Simulation summary

r²SCAN predicts that a neutral Ti-site vacancy (V_Ti) (site 1 of 2) in hexagonal Ti4SnBiN2 (P-6m2) (calculated in a cell of 32 atoms) has a D(E) averaged from about 0.4 eV below to about 0.4 eV above EF of 0.604 states/eV per atom.
GGA-PBEsol gives Fe4RuCo4Ni (Pm) a D(E) averaged from about 0.4 eV below to about 0.4 eV above EF of 0.993 states/eV per atom, a spin polarization near the Fermi level of -26.05 % and a maximum atom-resolved spin moment of 2.714 μB.
GGA-PBEsol predicts that a Pt substitutional on Pd (Pt_Pd) (site 1 of 3) in orthorhombic La2Pd3Si3 (Pmmn) (1/12 substitution) has a D(E) averaged from about 0.4 eV below to about 0.4 eV above EF of 0.607 states/eV per atom.
HSE predicts that trigonal TaMo3S3Se5 (P3m1) has a D(E) averaged from about 0.4 eV below to about 0.4 eV above EF of 0.169 states/eV per atom.
r2SCAN-L predicts that a neutral Nb-on-Ru antisite (Nb_Ru) in orthorhombic NbRuFePt (Pmmm) (calculated in a cell of 32 atoms) has a D(E) averaged from about 0.4 eV below to about 0.4 eV above EF of 0.742 states/eV per atom, a spin polarization near the Fermi level of -19.26 %, a total spin moment ms of the cell of 17.73 μB and a maximum atom-resolved spin moment of 2.471 μB.
HSE03 gives a neutral Ba vacancy in Ba2Pt8As (Cm) (33-atom cell) a D(E) averaged from about 0.4 eV below to about 0.4 eV above EF of 0.435 states/eV per atom.
TM predicts that trigonal niobium monosulfide (P3m1) has a D(E) averaged from about 0.4 eV below to about 0.4 eV above EF of 0.618 states/eV per atom.
r²SCAN gives a neutral Zn-site vacancy (V_Zn) (site 1 of 3) in orthorhombic Sr4Zn3Ga (Pmm2) (calculated in a cell of 32 atoms) a D(E) averaged from about 0.4 eV below to about 0.4 eV above EF of 0.758 states/eV per atom.
rSCAN predicts that a Hf substitutional on Ca (Hf_Ca) in tetragonal CaMg2Au2 (I4/mmm) (1/5 substitution) has a D(E) averaged from about 0.4 eV below to about 0.4 eV above EF of 0.445 states/eV per atom.
r²SCAN gives orthorhombic tungsten dioxide (Pbcn) a D(E) averaged from about 0.4 eV below to about 0.4 eV above EF of 0.248 states/eV per atom.
GGA-PBEsol gives monoclinic RuRh2Co2Al5 (Cm) (remark: doubtful: it relaxed to a cell whose proportions differ from the given one's by over 8%) a D(E) averaged from about 0.4 eV below to about 0.4 eV above EF of 0.247 states/eV per atom.
r²SCAN gives a neutral Sc-site vacancy (V_Sc) (next to 1 As, 2 Bi and 3 Se) in monoclinic Sc4BiAsSe2 (P2/m) (calculated in a cell of 32 atoms) a D(E) averaged from about 0.4 eV below to about 0.4 eV above EF of 0.380 states/eV per atom.
GGA-PBEsol predicts that a neutral As-site vacancy (V_As) (site 3 of 3) in monoclinic Ga2NAs (Pm) (calculated in a cell of 24 atoms) has a D(E) averaged from about 0.4 eV below to about 0.4 eV above EF of 0.167 states/eV per atom.
r2SCAN+SOC predicts that a Zn substitutional on Pt (Zn_Pt) in trigonal Pt2Al3 (P-3m1) (5.56% Zn-doped) has a D(E) averaged from about 0.4 eV below to about 0.4 eV above EF of 0.160 states/eV per atom.
MS1 predicts that a neutral Sc-on-Ga antisite (Sc_Ga) (next to 2 Co, 7 Ga and 2 Sc) in tetragonal Sc2CoNiGa10 (P4/mmm) (calculated in a cell of 28 atoms) has a D(E) averaged from about 0.4 eV below to about 0.4 eV above EF of 0.352 states/eV per atom.
HSE predicts that monoclinic Ti12RuSi23 (P2) has a D(E) averaged from about 0.4 eV below to about 0.4 eV above EF of 0.310 states/eV per atom.
r²SCAN gives a Fe substitutional on Pd (Fe_Pd) in CsCl-type PdIn (12.5% Fe-doped) a D(E) averaged from about 0.4 eV below to about 0.4 eV above EF of 0.334 states/eV per atom, a spin polarization near the Fermi level of -7.19 % and a maximum atom-resolved spin moment of 2.524 μB.
HISS gives hexagonal Pt2Sn3 (P6_3/mmc) a D(E) averaged from about 0.4 eV below to about 0.4 eV above EF of 0.236 states/eV per atom.
BEEF-vdW gives La substituting for Ca in CaSc2In3 (P4/mmm) (1 in 4) a D(E) averaged from about 0.4 eV below to about 0.4 eV above EF of 0.726 states/eV per atom.
r²SCAN gives a Cl substitutional on Se (Cl_Se) in trigonal Zr3Se2Te4 (P-3m1) (1/8 substitution) a D(E) averaged from about 0.4 eV below to about 0.4 eV above EF of 0.342 states/eV per atom.
MS0 gives hexagonal Mg14CuAl (P-6m2) a D(E) averaged from about 0.4 eV below to about 0.4 eV above EF of 0.308 states/eV per atom.
MGGAC gives monoclinic GaAlAs2 (Cm) a D(E) averaged from about 0.4 eV below to about 0.4 eV above EF of 0.295 states/eV per atom.
HSE gives a neutral Cu-site vacancy (V_Cu) (site 3 of 3) in orthorhombic PtCu5Zn6 (Immm) (calculated in a cell of 36 atoms) a D(E) averaged from about 0.4 eV below to about 0.4 eV above EF of 0.229 states/eV per atom.
DFT-LDA predicts that tetragonal V3W (P4/mmm) has a D(E) averaged from about 0.4 eV below to about 0.4 eV above EF of 1.339 states/eV per atom.
r²SCAN gives ZrAgAl (P63/mmc) a D(E) averaged from about 0.4 eV below to about 0.4 eV above EF of 0.719 states/eV per atom.
HSE12s predicts that monoclinic Sc6GeS5 (C2/m) has a D(E) averaged from about 0.4 eV below to about 0.4 eV above EF of 0.368 states/eV per atom.
r2SCAN+SOC predicts that a neutral Pd-on-Mg antisite (Pd_Mg) in trigonal MgZrPd (P31m) (calculated in a cell of 27 atoms) has a D(E) averaged from about 0.4 eV below to about 0.4 eV above EF of 0.773 states/eV per atom.
r2SCAN+rVV10 predicts that a neutral In-on-Mg antisite (In_Mg) in tetragonal Mg4In4Sn (I4/mmm) (calculated in a cell of 27 atoms) has a D(E) averaged from about 0.4 eV below to about 0.4 eV above EF of 0.377 states/eV per atom.
r²SCAN gives Zr substituting for Ta (site 1 of 2) in TiTaC (R3m) (1 in 8) a D(E) averaged from about 0.4 eV below to about 0.4 eV above EF of 0.591 states/eV per atom.
r2SCAN+rVV10 predicts that Co substituting for Al in NbRu2Al (Fm-3m) (1 in 8) has a D(E) averaged from about 0.4 eV below to about 0.4 eV above EF of 0.274 states/eV per atom, a spin polarization near the Fermi level of 0.19 %, a total spin moment ms of the cell of 2.713 μB and a maximum atom-resolved spin moment of 2.237 μB.
r2SCAN+SOC predicts that tetragonal Ca3Ag2Ga (P4/mmm) has a D(E) averaged from about 0.4 eV below to about 0.4 eV above EF of 0.552 states/eV per atom.
r2SCAN+D3(BJ)-ATM+SOC gives Lu substituting for Ir in Nb3Ir (Pm-3n) (25% Lu) a D(E) averaged from about 0.4 eV below to about 0.4 eV above EF of 0.813 states/eV per atom.